Calculated properties

- amorphous In-Ga-Zn-O (In:Ga:Zn = 3:2:1), Zn atom (neighbours O at 1.94, 1.99, 2.08 and 2.17 Å; H at 1.85 Å; nearest metal In at 3.08 Å; 1.85 Å from the defect) at interstitial H (charge -1; as H on metal; nearest metals Zn at 1.8 Å, In at 1.9 Å, Ga at 2.6 Å, Ga at 3.0 Å and In at 3.0 Å): DFT-r2SCAN (remark: not checked against measurements; a learned potential made the glass; usually not the lowest form at this charge; without the cell's charged background, about 0.2 eV higher per unit of positive charge; with the core hole its sign may differ) initial-state contribution to the Zn 1s binding energy shift from the average over Zn atoms in the defect-free film 0.05 eV, initial-state Zn 1s core-level shift (CLS) from the same atom's binding energy in the pristine structure -0.12 eV
- 2H-MoS2 (space group P63/mmc), Ta on Mo's site next to interstitial H, 2H polytype, at the measured lattice, charge 0, atom: S with 2 Mo at 2.42 Å and 1 Ta at 2.43 Å, 2.4 Å from the defect: DFT-r2SCAN ground-state Bader charge of S -0.71 e, Bader charge difference Δq of S (defective minus pristine crystal) -0.09 e
- Si(110), with one H on each top Si atom, etch step (*Si)(*SiH)2SiH + H2O(g) + NH3(g) → (*Si)(*SiH)2Si(OH) + H2(g) + NH3(g) (H2O replacing H, with NH3 as the proton's relay), 1.25 nm² cell: transition-state theory on r2SCAN+rVV10 (remark: this method missed its lab check on barriers) log10 of the forward rate constant (s⁻¹) at 25 °C, starting from the adsorbed reactant -5.7, log10 of the forward rate constant (s⁻¹) at 250 °C, starting from the adsorbed reactant 0.9, log10 of the forward rate constant (s⁻¹) at 600 °C, starting from the adsorbed reactant 4.3
- OH-terminated α-cristobalite SiO$_{2}$(101) with 4.9 single Si-OH groups per nm², band of the antisymmetric C-H stretch of CH3 bonded to O (4 modes per cell) at the reacting site after the step O-Hf(OMe)3* + H2S → O-Hf(OMe)2(SH)* + MeOH (earlier: Hf(OMe)4 monomer binds at O-H and loses OMe as MeOH), 1.6 nm² cell: r2SCAN+rVV10 (remark: such values missed their lab check in r2SCAN+rVV10; the product may have lower forms) position of the band's lowest-lying mode in the harmonic approximation 3060 cm⁻¹, maximum harmonic wavenumber among the band's modes 3073 cm⁻¹
- H absorbed interstitially just beneath the NiSi(010) surface with Ni/Si termination, axes b < a < c, the most weakly bound atom of an adsorbed layer of 10.4 H atoms/nm² (6 per cell), with the others left on the surface, most stable site 2.15 to 4.3 Å deep: rev-vdW-DF2 maximum host-atom displacement induced by all H atoms in the cell 0.14 Å, substrate distortion energy E$_{dist}$ per cell from all hydrogen atoms combined 0.44 eV
- O vacancy with added H near the Al$_{2}$O$_{3}$/GaN(0001) interface, 1.1 Å into the amorphous Al2O3 from interface 2, the N face, (000-1), of GaN against Al2O3: HISS (remark: one site in one model; the defect moves or rebonds away from this site; a lower structure may be missing; the passivant doesn't stay bonded at the defect; its depth differs with its charge; not checked against measurements) H binding energy E$_{b}$ (free-atom reference, E$_{F}$ at the GaN VBM, positive = bound) 3.65 eV, E$_{b}$ vs. free H atom (E$_{F}$ = E$_{v}$ + E$_{g}$/2 in GaN, > 0 if bound) 1.62 eV
- PtSSe on ZrS$_{2}$ with the Se plane at the interface (Se-Pt-S upward), sliding from AbC AcB to AbC BaC stacking, sites lettered from the bottom, anions in capitals, strained to a common lattice: rev-vdW-DF2 (remark: not checked against measurements; sensitive to the choice of valence shells) E$_{bind}$ in the AbC AcB configuration 19.41 meV/Å², sliding energy barrier per unit cell out of AbC AcB stacking 24.30 meV per unit cell, sliding barrier per unit area out of AbC AcB stacking 2.115 meV/Å², sliding energy barrier per unit cell out of AbC BaC stacking 5.24 meV per unit cell, peak interlayer shear stress out of AbC AcB stacking 410 MPa
- amorphous In-Ga-Zn-O (In:Ga:Zn = 2:3:1), O atom (bonded to 1 In and 2 Ga; 2.60 Å from the defect) at an O vacancy holding one H (charge +1; as H on metal; the missing O was bonded to 2 In and 2 Ga; nearest metals Ga at 1.9 Å, Ga at 2.2 Å, In at 2.4 Å, In at 2.4 Å and Zn at 3.5 Å): LAK on r2SCAN geometries (remark: such values missed their lab check; a learned potential made the glass) ¹⁷O NMR quadrupolar coupling parameter C_Q 3.93 MHz
- 4H-SiC, boron atom occupying a silicon lattice site, on the 2b site with 4 C neighbours at a mean 1.89 Å: DFT-HSE06 (remark: not checked against measurements) zero-phonon transition energy for electron capture by the q = 0 defect 2.88 eV, structural relaxation energy after a defect of charge 0 captures an electron 0.98 eV, mean phonon energy E$_{ph}$ for capture of an electron by the 0 charge state 62 meV, lower limit on the Huang–Rhys factor for electron capture by a center of charge 0 16.0, classical barrier height E$_{b}$ for radiationless electron capture at defect charge 0 0.91 eV, emission peak energy for radiative electron capture in charge state 0 1.89 eV
- hydrogenated amorphous SiCN with 21 atomic percent hydrogen (simulated as Si$_{46}$N$_{32}$C$_{26}$H$_{28}$), one NH3 molecule, at one cell's bottleneck, in a ring of 10 Si, 6 C and 4 N atoms, centred 1.79 Å from the nearest atom of the undisturbed glass, closest contact H to N 1.85 Å: r2SCAN+rVV10 (remark: not checked against measurements; the glass is a bond-switching model; for the intact gas, which may also react with the glass) bottleneck energy of the easiest permeation path through the glass, relative to the permeant in vacuum 0.40 eV, change in the permeation barrier due to zero-point motion 0.09 eV
- a free-standing (010) film of 5 cation layers cut from monoclinic (P21/c) ZrO2, bare: r2SCAN+rVV10 (remark: not checked against measurements) ECN of cation layer 1 from each surface, averaged over the two sides 5.2, ECN of cation layer 2 from each surface, averaged over the two sides 6.5, ECN of cation layer 3 from each surface, averaged over the two sides 6.6
- corundum (Al$_{2}$O$_{3}$), iridium atom occupying an aluminum lattice site, charge +1, spin 1/2, about C3 symmetry, nucleus: Al with 6 O at 1.83 to 2.01 Å, 2.85 Å from the atom with the most spin, mean of 3 alike: PBEsol on HSE06 geometries (remark: the isotropic part lacks core polarization) ²⁷Al Fermi contact coupling A$_{iso}$ 7.27 MHz, ²⁷Al dipolar hyperfine coupling b (A$_{∥}$ = a$_{iso}$ + 2b) 0.95 MHz
- β-Si$_{3}$N$_{4}$(0001) slab terminated by 6.0 NH$_{2}$ and 6.0 NH per square nanometer of surface, N atom (in C4H13N2Si; bonded to 2 H and Si) of the adsorbed product of the step N-SiH2(NEt2)* + NH2 → N-SiH(NH2)(NEt2)* + H (earlier: SiH2(NEt2)2 binds at N-H and loses NEt2 as HNEt2), coverage 0.67 per nm²: HSE06 ΔSCF on r2SCAN+rVV10 geometries (remark: its lab check passed, but had no case like this; the product may have lower forms) N 1s BE (vs. E$_{vac}$ of the adsorbate-free surface, one-point calibration to experiment) 402.72 eV, N 1s core-level shift with respect to the substrate line 2.28 eV
- gaseous Ru(allyl)(cod), name: (allyl)(1,5-cyclooctadiene)ruthenium: binary-encounter-Bethe (BEB) theory on G0W0 levels//ωB97X-D3(BJ) (remark: not checked against measurements) total electron-impact ionization cross section at 8 eV 0.277 Å², total electron-impact ionization cross section at 10 eV 1.98 Å², total electron-impact ionization cross section at 12 eV 4.22 Å², total electron-impact ionization cross section at 15 eV 8.88 Å², total electron-impact ionization cross section at 20 eV 17.2 Å², total electron-impact ionization cross section at 30 eV 28.8 Å²
- cubic diamond (C), indium at a substitutional site, charge +1, spin 1, about C3v symmetry, nucleus: C with 3 C at 1.48 to 1.50 Å and 1 In at 1.93 Å, with the most spin, mean of 3 alike: DFT-HSE06 isotropic HFCC for ¹³C 21.9 MHz, dipolar part of the ¹³C hyperfine interaction, (A∥ − A$_{iso}$)/2 21.1 MHz, ∫(ρ↑ − ρ↓) dV over the atom's Voronoi cell 0.346 electrons, s-orbital spin population in the atom's PAW sphere 0.014 electrons, atomic p spin population ρ$_{p}$ (PAW sphere) 0.232 electrons
- bare θ-TaN(0001), ending in Ta, Mo atom (in Cl2Mo; bonded to 2 Cl, and to 3 Ta of the surface) of reacted MoCl5 (split into Cl2Mo (on Ta) and 3 × Cl (on Ta)), coverage 1.12 per nm²: r2SCAN+rVV10 (remark: the surface is metastable, as it has a lower form; other products may be lower) d$_{min}$(Mo–Cl) 2.31 Å, largest bond length d(Mo–Cl) 2.39 Å, length of the shortest bond from molybdenum to surface tantalum 2.55 Å, longest Mo–Ta bond length to the surface 2.98 Å, z coordinate relative to the highest non-hydrogen atom of the slab without adsorbate 2.1 Å